trigonal Pb3I2Cl4 (P-3m1, #164) / r2SCAN+rVV10 / magnetization M 0.00 μB/atom